Computed values

C1 Sb2 Sc4 (space group I4/mmm), (001) surface plane / BEEF-vdW, on RPBE's structures / adsorption energy of O by BEEF-vdW -0.98 eV